{"compound": "a-InGaZnO4 (cooling rate 270 K/ps)", "system": "In atom (bonded to 6 O; 2.68 Å from the defect) at an O vacancy holding one H (charge +1; as H on metal; the missing O was bonded to 2 In and 2 Zn; nearest metals Zn at 1.8 Å, Zn at 1.8 Å, In at 2.6 Å, In at 2.7 Å and Ga at 2.8 Å)", "method": "r2SCAN meta-GGA", "remark": "such values missed their lab check, which had only other elements; a learned potential made the glass", "¹¹⁵In nuclear quadrupole coupling constant (C_Q) [MHz]": 329, "electric field gradient asymmetry parameter": 0.67}